Calculated properties

[PET-OMAD-S (machine-learned potential)] WC-type ZrTe, uniaxial strain ∥ [112̄0]: +2.4%, transverse dimensions constant: strain-induced change in total energy = 5.739 meV atom⁻¹, uniaxial stress σ (positive in tension) = 3.206 GPa
[MACE-MPA-0 (machine-learned potential)] Cs₂Rb₂KCuSb₂ [R3̄m, rhombohedral], (101̄0) in-plane biaxial strain of +2%: strain-induced change in total energy = 2.278 meV atom⁻¹, mean in-plane stress (negative in compression) = 0.428 GPa
[PET-OMat-S (machine-learned potential)] MnFeRhGe [F4̄3m, cubic], (111) in-plane biaxial strain of -2.4%: strain-induced change in total energy = 16.84 meV atom⁻¹, mean in-plane stress (negative in compression) = -9.177 GPa
[r²SCAN] Zn₃V₂O₈ [R3̄m, rhombohedral], (0001) in-plane biaxial strain of -1%: strain-induced change in total energy = 1.537 meV atom⁻¹, mean in-plane stress (negative in compression) = -2.262 GPa